Calculations on magnesium boronitride (space group No. 194) with DFT (PBE) yield a theoretical band gap of 1.40 eV. Calculations on Pa2VO6 (space group C2/c) (element: Li) with r2SCAN meta-GGA yield an average Li binding energy at interstitial sites of 0.25 eV per atom, a V_avg for Li intercalation of 0.25 V, a relative volume change on filling with lithium of 2.7 %, a moles of Li atoms taken up per mole of host formula units of 0.5 and an E_hull of the Li-filled phase (that phase excluded from the hull) of 68 meV/atom. With HSE06 hybrid DFT, we obtain for CuSe (space group C2/c) an enthalpy of formation of -0.11 eV per atom. As measured, CuSe (α, P63/mmc) has a formation enthalpy of -39.5 kJ/mol (298.15 K, direct synthesis calorimetry). With HSE06 hybrid DFT, we obtain for FeCa2LiN2 (space group No. 132) a volume of 15.7 Å³ per atom.